DFT results

HSE06@PBE run on ZrO2 (space group P42/nmc), (100) surface, 3.6 Å film finished: ionisation energy = 7.27 eV